DFT results

crystal  space group  case  functional  remark  result  expt.
amorphous In-Ga-Zn oxide (In:Ga:Zn = 1:3:2)  -  O atom (bonded to 1 In and 2 Ga; 3.68 Å from the defect) at an O vacancy (charge +2; the missing O was bonded to 1 In, 1 Ga and 1 Zn; nearest metals In at 2.4 Å, Zn at 2.4 Å, Ga at 3.2 Å, Ga at 3.3 Å and In at 3.4 Å)  r²SCAN  not checked against measurements; a learned potential made the glass; includes a lasting rearrangement of the glass; without the cell's charged background, about 0.2 eV higher per unit of positive charge; with the core hole its sign may differ  initial-state contribution to the O 1s binding energy shift from the average over O atoms in the defect-free film 0.61 eV; initial-state ΔBE(O 1s) vs. the same atom without the defect 0.56 eV  -
wurtzite GaN with Be on 8.33% of the cation sites and Sn on 8.33% of the cation sites  -  stress-free, one quasi-random Ga40Be4Sn4N48 cell  r²SCAN  not checked against measurements  unit-cell edge length a 3.184 Å; lattice parameter c 5.178 Å  -
decomposition of adsorbed cyclo[CCCH2CHCHCHCHCH] to adsorbed cyclo[CCCHCHCHCHCHCH] and adsorbed H on Si-terminated IrSi(011) (cell axes b < a < c)  -  -  harmonic transition-state theory on RPBE//rev-vdW-DF2  the barrier may be far too high, as the path may not begin at the reactant's lowest pose  log10 of the rate constant of the forward reaction in s⁻¹ at 200 °C 1.2; log10 of the rate constant of the forward reaction in s⁻¹ at 300 °C 3.4; log10 of the rate constant of the forward reaction in s⁻¹ at 400 °C 5.0; log10 of the site-normalized backward rate constant in s⁻¹ at unit coverages, 300 °C 9.5  -
a-InGaZnO4  -  O atom (bonded to 2 In and 1 Zn; 3.53 Å from the defect) at an O vacancy (charge +2; the missing O was bonded to 2 In, 1 Ga and 1 Zn; nearest metals Ga at 2.1 Å, In at 2.4 Å, Zn at 2.6 Å, In at 2.8 Å and Zn at 3.2 Å)  r²SCAN  such values missed their lab check; a learned potential made the glass; includes a lasting rearrangement of the glass  ¹⁷O C_Q 5.03 MHz; electric field gradient asymmetry parameter 0.28  -
CH3CHOH adsorbed on Rh(111) with an Cl precoverage of 6.0 nm⁻²  -  cell cross-section 1.01 nm^2  rev-vdW-DF2  -  closest C(ads)–Rh(surf) contact 2.11 Å; closest O(ads)–Rh(surf) contact 2.16 Å; d_max(C-H) within the adsorbate 1.11 Å; intra-adsorbate C–C bond length 1.50 Å; C–O bond length in the adsorbate 1.45 Å; O–H bond length in the adsorbate 1.00 Å  -
cleavage of the Ge-H bond in GeH(GeH3)2-H (Ge cluster model) by aqueous OH⁻  -  reactants plus 3 explicit H2O, etchant conc. 1 M, direct non-adduct route  ωB97M-V/C-PCM//B3LYP-D4  this method missed its lab check  ΔG_RC relative to isolated reactants (T = 25 °C) 45.9 kJ mol⁻¹; Gibbs free energy change from the separated reactants to the bond-cleaved intermediate bearing a new group on the central atom at 25 °C 121.4 kJ mol⁻¹; ΔG of TS2 vs. separated reactants (H transfer, 25 °C) 119.7 kJ mol⁻¹; product-complex free energy at 25 °C, referenced to the free reactants 20.0 kJ mol⁻¹  -
SiF3-CH3 + H2O reaction (aqueous, NH3-assisted, Si-C cleavage, low-k OSG cluster model)  -  1 M etchant, 3 more waters treated explicitly, associative channel  PBE0-D3(BJ)/SMD//B3LYP-D4  this method missed its lab check  maximum Gibbs energy rise from the reactants or any minimum to a later transition state at 25 °C 140.3 kJ mol⁻¹; log10 of the reaction rate per bond in 1/s from the Eyring equation at 25 °C with 1 M etchant -11.8  -
4H-carborundum  -  fluorine incorporated on the carbon sublattice neighboring a missing carbon atom, 4H polytype, charge 0, spin 1/2, on the quasi-cubic site of C and the quasi-cubic site of C, about C1 symmetry, nucleus: C with 4 Si at 1.86 to 1.89 Å, 4.57 Å from the atom with the most spin  r2SCAN on HSE06 geometries  in a test radical the isotropic part was over 25% off the all-electron value  isotropic ¹³C hyperfine coupling constant 25.6 MHz; ¹³C anisotropic hyperfine parameter b (A∥ = a + 2b) 0.81 MHz  -
amorphous gallium zinc oxide with an atomic Ga:Zn ratio of 2:1  -  Ga atom (bonded to 5 O; 2.88 Å from the defect) at interstitial H (charge -1; as a hydroxyl; nearest metals Ga at 2.4 Å, Zn at 2.4 Å, Ga at 2.7 Å, Ga at 2.9 Å and Ga at 2.9 Å)  r²SCAN  not checked against measurements; a learned potential made the glass; metals trap two of the electrons, and in HSE06 such forms are almost never as stable as charge +1; includes a lasting rearrangement of the glass; without the cell's charged background, about 0.2 eV higher per unit of positive charge; with the core hole its sign may differ  initial-state contribution to the Ga 1s binding energy shift from the average over Ga atoms in the defect-free film 0.09 eV; initial-state ΔBE(Ga 1s) vs. the same atom without the defect 0.13 eV  -
isolated neutral Ni–Sb atom pair  -  spin treatment: unrestricted, state: lowest found  scalar-relativistic ωB97M-V  unlike r2SCAN's  net unpaired electron count at an internuclear distance of 1.2 Å 1; net unpaired electron count at an internuclear distance of 1.5 Å 3; net unpaired electron count at an internuclear distance of 2 Å 3  -
alpha-gallium sesquioxide  R-3c  germanium incorporated on the gallium sublattice  DD-RSH-CAM  this method missed its lab check  maximum stable charge state 1 e; lowest stable net charge 0.00 e  -
wurtzite AlN with 25% Mg and 25% Si on the cation sublattice  -  zero stress, single Al24Mg12Si12N48 SQS, homogeneous polarization switching via the nonpolar h-BN-like phase  HSE06 on r2SCAN+rVV10 geometries  -  calculated band gap (at the transition state) 3.42 eV  -
the reaction Mo(NH2)I2* + H* → Mo(NH2)I* + HI* on Mo/N-terminated β-Mo2N(001)  -  -  harmonic transition-state theory on RPBE//rev-vdW-DF2  the program warned about an electronic state; the barrier may be far too high, as the path may not begin at the reactant's lowest pose; probably too high; only an estimate, as no saddle converged  log10 of the forward rate constant in s⁻¹ at 200 °C, per site at unit coverages -10.4; log10 of the forward rate constant in s⁻¹ at 300 °C, per site at unit coverages -6.1; log10 of the forward rate constant in s⁻¹ at 400 °C, per site at unit coverages -3.0; log10 of the site-normalized backward rate constant in s⁻¹ at unit coverages, 300 °C 7.3  -
isolated neutral Br–Pb atom pair  -  lowest state found, impact parameter b = 0, vs. E_cm  scalar-relativistic MP2  not checked against measurements; lacks spin-orbit coupling, which matters here  minimum internuclear distance at a collision energy of 1 eV 1.985 Å; minimum internuclear distance at a collision energy of 3 eV 1.905 Å; minimum internuclear distance at a collision energy of 10 eV 1.734 Å; minimum internuclear distance at a collision energy of 30 eV 1.505 Å; minimum internuclear distance at a collision energy of 100 eV 1.216 Å  -
gas-phase reaction SiCl3OCH(CH2N(CH3)2)(CH3) → SiCl3OCH(CH2NCH3)(CH3) + CH3  -  -  rev-vdW-DF2//PBE0-D3(BJ)  not checked against measurements  ΔH_298K of reaction 301.0 kJ mol⁻¹  -
the gas-phase dissociative electron attachment e⁻ + GaMe3(C2H4) → GaMe3⁻ + C2H4  -  -  B2GP-PLYP-D3(BJ)//ωB97X-D3(BJ)  not checked against measurements  thermodynamic threshold (T = 0 K) 0.41 eV  -
amorphous SiO2 with one OH group to six Si (modelled as Si36O75H6)  -  reaction Si-O + HCl → Si-Cl + H-O of one molecule with one Si-O bond, at one 1.64 Å bond picked as typical, with the attacked Si bonded to 4 O, and the leaving O to 2 Si at an angle of 132° to the bond  r2SCAN+rVV10  this method missed its lab check on reaction energies; the glass is a bond-switching model; includes a lasting rearrangement of the glass  reaction Gibbs energy at 25 °C and 1 bar partial pressure of each gas 1.08 eV; reaction Gibbs energy at 400 °C and 1 bar partial pressure of each gas 1.65 eV; reaction Gibbs energy at 900 °C and 1 bar partial pressure of each gas 2.37 eV  -
the gas-phase ion-pair formation e⁻ + LuCl2 → LuCl⁺ + Cl⁻ + e⁻  -  -  PBE0-D3(BJ)//ωB97X-D3(BJ)  not checked against measurements  thermodynamic threshold (T = 0 K) 7.99 eV  -
180° ferroelectric domain wall parallel to (010) in the polar orthorhombic (Pca2_1) phase of HfO2  -  tetragonal pattern retained, polar layers in registry, ε_a = +3% and ε_b = 0% normal to the polar axis  GGA-PBEsol  not checked against measurements  DW energy 298.7 mJ/m²; areal energy barrier for the whole domain wall to move by one step, oxygen not leaving its cation tetrahedron 129.4 mJ/m²; polarization discontinuity across the wall, O retained in its cation tetrahedron 95.0 μC cm⁻²  -
diamond cubic elemental silicon  Fd-3m  erbium on a lattice site, charge state -1, Er relaxed off-center  HSE  from a small supercell, whose images affect the defect strongly  distance r(Er–Si) to the 3 nearest Si atoms adjacent to Er or to its site before relaxation 2.76 Å; distance r(Er–Si) to the 4th nearest Si (counting atoms neighbouring Er or its site before relaxation) 2.86 Å  -
P6₃mc phase of GaN with 2.08% of its gallium atoms replaced by silicon (9.2×10²⁰ cm⁻³)  -  neutral dopants in a periodic supercell, undoped r2SCAN lattice parameters, without SOC  r²SCAN  not checked against measurements  dopant-induced VB edge shift (host-core reference) -0.045 eV; band-unfolding weight of the VBM state 95 %; VBM weight on Si 0.1 %; shift of the conduction band minimum on doping, referenced to the host atomic cores -0.049 eV; CBM spectral weight 100 %; Si-projected weight of the conduction-band edge 0.6 %  -
Al substituting for Sc at the metastable form of the coincidence interface of Al3Sc(111) with N-terminated wurtzite AlN(000-1)  -  one antisite atom per 1.16 nm², 4:13 coincidence of surface cells, 13.9° rotation, AlN strained by 3.2% and 3.2%  RPBE  not checked against measurements; an idealized interface, with no sites tried inside the AlN; the clean interface may be only metastable  segregation energy at the most stable site, relative to a substitutional site in bulk Al3Sc (negative = favorable segregation) -1.80 eV  -
wurtzite-type AlN(0001) capacitor with O-terminated IrO2(101) electrodes at zero bias  -  8 cation planes thick, rutile IrO2 strained to fit the film, single domain, polarized from bottom to top, with one N moved from the film's outermost layer into the electrode at the bottom interface, one per 50 Å², neutral cell  LDA on r2SCAN+rVV10 geometries  not checked against measurements; an electrode reconstructed; the vacancy moved or changed its form; the defect is spread over several sites  energy cost of moving the N atom from the film into the electrode -1.06 eV  -
CH3C(CH2)CH2 adsorbed at the Ru/Si-terminated (110) face of CsCl-type RuSi  -  -  rev-vdW-DF2  -  sum of net atomic Bader charges over the adsorbate -0.18 e; adsorption-induced work function shift Δφ for a surface area of 0.97 nm² per adsorbate -0.75 eV; upper end of the adsorbate's harmonic vibrational spectrum 3077 cm⁻¹  -
D019 Rh3Mo  -  -  r²SCAN  -  lattice parameter along the a axis 5.462 Å; c 4.337 Å  a = 5.456, c = 4.35 Å (ε, MgCd3 type)
dried amorphous SiO2, with strained, exposed Si and 1.4 free OH per nm²  -  intact adsorbed TaCl5, coverage 0.69 per nm²  r2SCAN on r2SCAN+rVV10 geometries  one small patch, and a learned potential made the glass; the surface is metastable, as it has a lower form; at best metastable, as a reacted form is lower; a bond of the surface opens  adsorption-induced vacuum level shift ΔE_vac (relative to the surface without adsorbate) 1.53 eV  -
wurtzite zinc monoxide  P6_3mc  tantalum incorporated on the zinc sublattice, [defect] = 1×10²⁰ cm⁻³, q = +3, ignoring scattering from mobile carriers  r2SCAN + T-matrix and Boltzmann transport  this method missed its lab check on dopants that give free carriers; the defect's scattering is probably a little low; the longest shear waves are probably too slow  average rate of phonon scattering by defects at 0.5 THz 2.0 ns⁻¹; average rate of phonon scattering by defects at 1 THz 61 ns⁻¹  -
Pt substituting for one Si atom at a depth of 1.9 Å in Si-terminated TaSi2(10-12)  -  -  rev-vdW-DF2  -  height of Pt relative to the top atomic plane of the clean surface -1.87 Å; off-center displacement of Pt 0.10 Å; r(Pt–nearest Si) 2.52 Å; r(Pt–nearest Ta) 2.67 Å; net Bader charge of Pt -1.31 e; maximum displacement of the host atoms 0.18 Å  -
InAs (F-43m) with Si on 3.12% of the In sites (5.6×10²⁰ cm⁻³)  -  periodic array of neutral dopants, at the undoped r2SCAN+rVV10 lattice, no spin-orbit coupling  LAK on r2SCAN geometries  the same calculation in HSE06 missed its lab check  calculated doping-induced change in the separation of the host-like conduction and valence band edges -0.081 eV  -
polar o-HfO2 with 6.25% of the cations replaced by Sc and 1.56% of the O sites left vacant as compensation  -  ε_biax = +3%, (111) film, one Hf30Sc2O63 SQS, monodomain, axes: 1 long, 3 along P (P = 0 in fluorite)  r²SCAN  not checked against measurements; functionals disagree widely  piezoelectric stress constant e33 -3.15 C/m2  -
model native oxide of Mo: a-MoO3, 4.1 OH nm⁻²  -  reaction OH* + Hacac → acac* + H2O (Hacac = acetylacetone (enol)), 1.46 nm² slab cell, gas phase at 10 Pa  transition-state theory on optB88-vdW//r2SCAN+rVV10  r2SCAN+rVV10 missed its lab check on sticking probabilities; a structure isn't fully relaxed; one patch of a glass that a learned potential made  Arrhenius activation energy E_a with the adsorbed state as initial state, T = 250 °C 0.38 eV; lg(k/s⁻¹) for the reaction starting from the adsorbed state, 250 °C 9.2  -
isolated neutral Ag–Ir atom pair  -  spin treatment: unrestricted, state: lowest found  scalar-relativistic CCSD(T)  unlike r2SCAN's  net unpaired electron count at an internuclear distance of 0.9 Å 0.00; net unpaired electron count at an internuclear distance of 1.4 Å 0.00; net unpaired electron count at an internuclear distance of 1.5 Å 0.00; net unpaired electron count at an internuclear distance of 1.6 Å 0.00  -